DFT results

At the DFT (PBEsol) level, CaNa2SiSTe3 [Cm] shows a polycrystalline shear wave velocity of 1.385 km/s and a ΘD (elastic) of 153.9 K.